First-principles data

| formula | space group | method | volume [Å³/atom] |
|---|---|---|---|
| B2HfNiO6 | R-3 | r²SCAN+U | 10 |
| Hf-Ta-Ru compound Hf3TaRu4 | Im-3m | r2SCAN | 17 |
| CuReO4 | Cmcm | r2SCAN | 14 |
| AlH3NO7PS | P3 | r²SCAN+rVV10 | 10 |